First-principles data

tetragonal Ba2AgAu3Al4 in P-4m2, no. 115; r2SCAN meta-GGA; ε_2^inter(0.5 eV): 90; ε_2^inter(0.75 eV): 48; ε_2^inter(1 eV): 34; ε_2^inter(1.25 eV): 29; ε_2^inter(1.5 eV): 24; ε_2^inter(2 eV): 16
tetragonal ZrNbGe in I4/mmm, no. 139; r2SCAN meta-GGA; ε_2^inter(3 eV): 15; ε_2^inter(5 eV): 10
LaZnSi in I-4m2; r2SCAN meta-GGA; ε_2^inter(3 eV): 13; ε_2^inter(5 eV): 8.9
rhombohedral ScHf3Mo8 in R3m, no. 160; r2SCAN meta-GGA; ε_2^inter(3 eV): 22; ε_2^inter(5 eV): 11
Hf6WBi2 in P-62m; r2SCAN meta-GGA; ε_2^inter(3 eV): 16; ε_2^inter(5 eV): 13
tetragonal La4SiTe3 in I4/mmm, no. 139; r2SCAN+rVV10; ε_2^inter(3 eV): 6.0; ε_2^inter(5 eV): 10
Mg3Ag5Sn in P63/mcm; r2SCAN meta-GGA; ε_2^inter(0.5 eV): 83; ε_2^inter(0.75 eV): 66; ε_2^inter(1 eV): 47; ε_2^inter(1.25 eV): 43; ε_2^inter(1.5 eV): 36; ε_2^inter(2 eV): 18
tetragonal MnRh5In4 in P4/mmm, no. 123; r2SCAN meta-GGA; ε_2^inter(0.5 eV): 33; ε_2^inter(0.75 eV): 33; ε_2^inter(1 eV): 31; ε_2^inter(1.25 eV): 25; ε_2^inter(1.5 eV): 23; ε_2^inter(2 eV): 19
rhombohedral Mg4PdCu2 in R-3m, no. 166; r2SCAN meta-GGA; ε_2^inter(0.5 eV): 57; ε_2^inter(0.75 eV): 46; ε_2^inter(1 eV): 45; ε_2^inter(1.25 eV): 28; ε_2^inter(1.5 eV): 23; ε_2^inter(2 eV): 10
Ni3Sn in P63/mmc; r2SCAN meta-GGA; ε_2^inter(0.5 eV): 74; ε_2^inter(0.75 eV): 43; ε_2^inter(1 eV): 42; ε_2^inter(1.25 eV): 43; ε_2^inter(1.5 eV): 25; ε_2^inter(2 eV): 17
orthorhombic ErPt in Pnma, no. 62; r2SCAN meta-GGA; ε_2^inter(0.5 eV): 39; ε_2^inter(0.75 eV): 34; ε_2^inter(1 eV): 37; ε_2^inter(1.25 eV): 31; ε_2^inter(1.5 eV): 20; ε_2^inter(2 eV): 13
hexagonal LuScIn in P6_3/mmc, no. 194; r2SCAN meta-GGA; ε_2^inter(0.5 eV): 19; ε_2^inter(0.75 eV): 18; ε_2^inter(1 eV): 26; ε_2^inter(1.25 eV): 35; ε_2^inter(1.5 eV): 29; ε_2^inter(2 eV): 16
trigonal Nb3V8W in P3m1, no. 156; r2SCAN meta-GGA; ε_2^inter(3 eV): 20; ε_2^inter(5 eV): 14
orthorhombic ScTiB3 in Cmcm, no. 63; r2SCAN meta-GGA; ε_2^inter(0.5 eV): 34; ε_2^inter(0.75 eV): 24; ε_2^inter(1 eV): 15; ε_2^inter(1.25 eV): 12; ε_2^inter(1.5 eV): 11; ε_2^inter(2 eV): 15
cubic WFe2 in Fd-3m, no. 227; r2SCAN meta-GGA; ε_2^inter(3 eV): 23; ε_2^inter(5 eV): 14
tetragonal Sc6NiRh in I4/mmm, no. 139; r2SCAN meta-GGA; ε_2^inter(0.5 eV): 56; ε_2^inter(0.75 eV): 40; ε_2^inter(1 eV): 33; ε_2^inter(1.25 eV): 22; ε_2^inter(1.5 eV): 16; ε_2^inter(2 eV): 11
monoclinic PtO(PO4) in C2/c, no. 15; r2SCAN meta-GGA; ε_2^inter(0.5 eV): 12; ε_2^inter(0.75 eV): 9.5; ε_2^inter(1 eV): 5.5; ε_2^inter(1.25 eV): 2.3; ε_2^inter(1.5 eV): 1.6; ε_2^inter(2 eV): 1.0
orthorhombic Ti3Mo2Pt in Cmmm, no. 65; r2SCAN meta-GGA; ε_2^inter(0.5 eV): 94; ε_2^inter(0.75 eV): 63; ε_2^inter(1 eV): 61; ε_2^inter(1.25 eV): 46; ε_2^inter(1.5 eV): 32; ε_2^inter(2 eV): 25
monoclinic Hf4Ni3Ir in Pm, no. 6; r2SCAN meta-GGA; ε_2^inter(3 eV): 14; ε_2^inter(5 eV): 11
orthorhombic GaAl2 in Fddd, no. 70; r2SCAN meta-GGA; ε_2^inter(3 eV): 5.9; ε_2^inter(5 eV): 1.1
monoclinic In7Sn3Bi2 in P2/m, no. 10; r2SCAN meta-GGA; ε_2^inter(3 eV): 8.0; ε_2^inter(5 eV): 1.7
Ag4Au3 in C2/m; r2SCAN meta-GGA; ε_2^inter(3 eV): 5.0; ε_2^inter(5 eV): 4.2
ZrRh4Zn2Ge in P4/mmm; r2SCAN meta-GGA; ε_2^inter(0.5 eV): 16; ε_2^inter(0.75 eV): 44; ε_2^inter(1 eV): 28; ε_2^inter(1.25 eV): 25; ε_2^inter(1.5 eV): 25; ε_2^inter(2 eV): 22
tetragonal Mg2Ir5SnSi2 in P4/mbm, no. 127; r2SCAN meta-GGA; ε_2^inter(3 eV): 11; ε_2^inter(5 eV): 7.3
monoclinic Ti2NbPd8 in C2/m, no. 12; r2SCAN meta-GGA; ε_2^inter(0.5 eV): 53; ε_2^inter(0.75 eV): 50; ε_2^inter(1 eV): 35; ε_2^inter(1.25 eV): 31; ε_2^inter(1.5 eV): 29; ε_2^inter(2 eV): 31
Sr3Mg2Ag4 in C2/m; r2SCAN meta-GGA; ε_2^inter(0.5 eV): 70; ε_2^inter(0.75 eV): 39; ε_2^inter(1 eV): 29; ε_2^inter(1.25 eV): 22; ε_2^inter(1.5 eV): 17; ε_2^inter(2 eV): 9.7
Ca2Ni4InSi3 in P-4m2; r2SCAN meta-GGA; ε_2^inter(3 eV): 7.7; ε_2^inter(5 eV): 6.6
orthorhombic LaAgSn2 in Cmcm, no. 63; r2SCAN meta-GGA; ε_2^inter(3 eV): 14; ε_2^inter(5 eV): 7.0
cubic Sc2RuAl in Fm-3m, no. 225; r2SCAN meta-GGA; ε_2^inter(3 eV): 16; ε_2^inter(5 eV): 7.8
cubic MgPdAuIn in F-43m, no. 216; r2SCAN meta-GGA; ε_2^inter(3 eV): 13; ε_2^inter(5 eV): 4.6
cubic Mg2Pd21P6 in Fm-3m, no. 225; r2SCAN meta-GGA; ε_2^inter(0.5 eV): 98; ε_2^inter(0.75 eV): 39; ε_2^inter(1 eV): 34; ε_2^inter(1.25 eV): 45; ε_2^inter(1.5 eV): 29; ε_2^inter(2 eV): 18
TmIrSn in P-62m; r2SCAN meta-GGA; ε_2^inter(3 eV): 17; ε_2^inter(5 eV): 10